We ran LAK on ordered Cs0.5Rb0.5Ag3Te2 [C2/m, monoclinic] (remark: doubtful: it includes the strain energy of another functional's geometry) and found that its ΔHf is -0.49 eV atom⁻¹.